Simulation summary

Formula & Symmetry & Case & Functional & Remark & Result \\
\hline
ScAuAg & P4/nmm, No. 129 & (100) face, 3.5-Å-thick slab & optB88-vdW & doubtful: it includes the strain energy of another functional's geometry & surface energy 1.46 J/m² \\
BaTiAs2O8 & P-3, No. 147 & neutral Ti self-interstitial, 36-atom supercell & HSE06 & - & calculated widest gap near the Fermi level 3.050 eV; calculated gap between filled and empty levels 3.050 eV \\
SrMgAg2Ga2 & P-3m1, No. 164 & - & PBEsol & - & volume 21.4 Å³ per atom \\
ZrPd4Zn5 & P4/mmm, No. 123 & - & PBEsol & - & volume 14.5 Å³ per atom \\
ScTlGeBr6 & P312, No. 149 & - & TM & doubtful: it includes the strain energy of another functional's geometry & formation energy -1.30 eV per atom \\
Zr2Zn3 & P4/mbm, No. 127 & - & MACE-MPA-0 (machine-learned potential) & - & formation energy -0.24 eV per atom \\
CaAsP & Pm, No. 6 & - & PBEsol & - & volume 20.7 Å³ per atom \\
Sc4IrCu2Al & R-3m, No. 166 & (10-10) face, 6.6-Å-thick slab & r2SCAN+SOC & - & density of states within about 0.2 eV of the Fermi level 0.668 states/eV per atom \\
VMo & Pmmn, No. 59 & Ta replacing vanadium (next to 8 Mo and 6 V), with 6.25% tantalum & PBEsol & - & density of states within about 0.4 eV of the Fermi level 0.839 states/eV per atom \\
MgLaNi2As2 & P-3m1, No. 164 & - & HSE06 & - & calculated band gap 0.00 eV \\
Lu2PbCl2 & R-3m, No. 166 & isolated sheet, 1-layer slab & HSE06+D3(BJ) & - & calculated smallest direct gap 1.102 eV \\
SrIrCuZn & R3m & - & r2SCAN+SOC & - & density of states within about 0.4 eV of the Fermi level 0.444 states/eV per atom \\
MgCd2Hg2Te5 & Imm2, No. 44 & (010) face, 9.2-Å-thick slab & PBEsol & - & ionization energy 5.19 eV \\
Pd5Al6 & C2/m & - & PBEsol & doubtful: it relaxed to a cell whose proportions differ from the given one's by over 8% & bulk modulus 151 GPa \\
Mn2IrNi3Ga2 & P-4m2, No. 115 & - & PBEsol & - & density of states within about 0.4 eV of the Fermi level 0.615 states/eV per atom; spin polarisation near the Fermi level 17.81 %; largest spin moment on one atom 3.229 μB \\
Sn3Ge3Si8 & R3m, No. 160 & H replacing Ge (site 3 of 3), 1/9 substitution & rev-vdW-DF2 & doubtful: it includes the strain energy of another functional's geometry & substitution energy 1.55 eV \\